Calculations on the reaction of H3PO4 with the SiF2O(SiH2O) ring (a cluster representing strained SiO2) in water that breaks the Si–O bond of SiF2-O (microsolvated by 3 extra waters, 1 mol/L etchant, associative route) with PBE0-D3(BJ)/SMD//B3LYP-D4 (remark: this method missed its lab check) yield a reactant-complex free energy at 25 °C, referenced to the free reactants of 22.2 kJ/mol, a Gibbs energy change from the separated reactants to the first intermediate (adduct) at 25 °C of -13.8 kJ/mol, a TS2 free energy vs. free reactants (2 H transfers, 25 °C) of -14.2 kJ/mol, a ΔG(separated reactants → adduct Int2) at 25 °C of -32.1 kJ/mol, a third transition-state free energy at 25 °C for silicon–oxygen bond formation with hydrogen transfer, referenced to infinitely separated reactants of 19.5 kJ/mol and a Gibbs free energy of the third intermediate (adduct) relative to the separated reactants at 25 °C of -15.7 kJ/mol.

Calculations on the aqueous-phase hydrolysis of the In-As linkage by water in the In(OH)2(H2O)-AsH2 cluster representing InAs (extra explicit H2O: 2, medium: pure water, reaction: hydrolysis) with PBE0-D3(BJ)/SMD//B3LYP-D4 (remark: this method missed its lab check; includes the metal's uptake of water; the metal may hold too few waters) yield a reactant-complex free energy at 25 °C, referenced to the free reactants of -13.2 kJ/mol, a free energy of transition state TS1 above the separated reactants, transfer of 3 H, 25 °C of 83.5 kJ/mol, a free energy ΔG of the uncleaved intermediate (no group other than water added to the metal) measured from the separate reactants at 25 °C of 49.6 kJ/mol, a ΔG(isolated reactants → transition state 2) for cleavage of the In–As bond at 25 °C of 62.8 kJ/mol and a Gibbs free energy of the product complex relative to the separated reactants at 25 °C of 55.7 kJ/mol.

With ωB97M-V/C-PCM//B3LYP-D4, we obtain for aqueous-phase scission of the silicon–oxygen bond in Si(OH)2F-OSiH3 (a molecular model for SiO2) by HF (microsolvated by 4 extra waters, 1 mol/L etchant, associative route) (remark: this method missed its lab check) a reactant-complex free energy at 25 °C, referenced to the free reactants of 38.3 kJ/mol, a ΔG‡(TS1) vs. separated reactants (Si–F formation, 25 °C) of 49.6 kJ/mol, a Gibbs energy change from the separated reactants to the first intermediate (adduct) at 25 °C of 24.6 kJ/mol, a Gibbs free energy of the second transition state (H transfer) relative to the separated reactants at 25 °C of 47.6 kJ/mol, a ΔG(separated reactants → adduct Int2) at 25 °C of 37.8 kJ/mol and a Gibbs free energy of the product complex relative to the separated reactants at 25 °C of 18.5 kJ/mol.

With r²SCAN-D4/SMD//B3LYP-D4, we obtain for the aqueous cleavage of the Si-O bond of Si(OH)3-OGe(OH)3 (a cluster model of SiGe's oxide) by two HF (3 more waters included explicitly, 1 mol dm⁻³ etchant with its components already associated, proceeds associatively) (remark: this method missed its lab check) a reactant-complex free energy at 25 °C, referenced to the free reactants of 11.6 kJ/mol, a ΔG‡(TS1) vs. separated reactants (Si–F formation, 25 °C) of 43.7 kJ/mol, a Gibbs free energy change for forming the intermediate adduct from the separated reactants at 25 °C of 20.9 kJ/mol, a ΔG(TS2, Si–O cleavage + H transfer) vs. separated reactants at 25 °C of 31.4 kJ/mol and a Gibbs free energy of the product complex relative to the separated reactants at 25 °C of -10.2 kJ/mol.

With DLPNO-CCSD(T)/CBS//B3LYP-D4 plus ωB97M-V/SMD solvation, we obtain for hydrolytic Si–C scission aided by NH3(aq) in the Si(OH)F2-CH3 cluster representing a low-k SiCOH dielectric (microsolvated by 3 extra waters, 1 mol/L etchant, associative route) (remark: this method missed its lab check) a reactant-complex free energy at 25 °C, referenced to the free reactants of 13.0 kJ/mol, a Gibbs free energy of the first transition state (Si-O bond formation and H transfer) relative to the separated reactants at 25 °C of 53.4 kJ/mol, a Gibbs free energy change for forming the intermediate adduct from the separated reactants at 25 °C of 13.8 kJ/mol, a G(TS2) − ΣG(isolated reactants) for Si–C bond breaking with H transfer at 25 °C of 158.9 kJ/mol and a Gibbs free energy of the product complex relative to the separated reactants at 25 °C of -77.0 kJ/mol.

With r²SCAN-D4/SMD//B3LYP-D4, we obtain for the aqueous cleavage of the Si-Si bond of SiF3-SiH3 (a cluster model of silicon) by OH⁻ with N(CH3)4⁺ (3 further explicit waters, etchant at 1 mol/L, its parts already together, associative path) (remark: this method missed its lab check) a reactant-complex free energy at 25 °C, referenced to the free reactants of 26.4 kJ/mol, a Gibbs energy change from the separated reactants to the first intermediate (adduct) at 25 °C of -72.6 kJ/mol, a G_rel of the second TS (Si–Si bond rupture, 25 °C, zero at the isolated reactants) of -0.4 kJ/mol, a G_rel of intermediate 2 after bond scission and attachment of a new group to the center (25 °C, reference: separated reactants) of -27.9 kJ/mol, a ΔG‡ of TS3 (step with 2 H transfers) with respect to the separated reactants at 25 °C of -24.8 kJ/mol and a Gibbs free energy of the product complex relative to the separated reactants at 25 °C of -178.0 kJ/mol.

With ωB97M-V/SMD//B3LYP-D4, we obtain for the aqueous oxidation of the Ge-H bond of Ge(GeH3)3-H (a cluster model of germanium) by peracetic acid with HF (3 extra waters included explicitly, relative to the preassociated etchant at 1 M, single-step oxidation path) (remark: this method missed its lab check) a reactant-complex free energy at 25 °C, referenced to the free reactants of 17.8 kJ/mol and a Gibbs free energy of the product complex relative to the separated reactants at 25 °C of -338.9 kJ/mol.

Calculations on the aqueous cleavage of the Si-Si bond of SiF3-SiH2BH3⁻ (a cluster model of boron-doped silicon) by F⁻ (microsolvated by 3 extra waters, 1 mol/L etchant, associative route) with ωB97M-V/C-PCM//B3LYP-D4 (remark: this method missed its lab check; continuum solvation is poor at so high a charge) yield a reactant-complex free energy at 25 °C, referenced to the free reactants of 45.2 kJ/mol, a Gibbs free energy change for forming the intermediate adduct from the separated reactants at 25 °C of 15.0 kJ/mol, a Gibbs energy of the second transition state relative to the separated reactants (Si-O forms, Si-Si breaks and H transfer, 25 °C) of 129.5 kJ/mol and a Gibbs free energy of the product complex relative to the separated reactants at 25 °C of -111.4 kJ/mol.